DFT-LDA gives cubic ordered Al0.75Ga0.25P (space group P-43m) (remark: doubtful: it includes the strain energy of another functional's geometry) an energy of mixing ΔE_mix (reference states: AlP and GaP, both in space group F-43m) of 3.032 meV/atom.
revPBE gives AlGa3P4 (space group P-43m) an energy of mixing ΔE_mix (reference states: AlP and GaP, both in space group F-43m) of 1.681 meV/atom.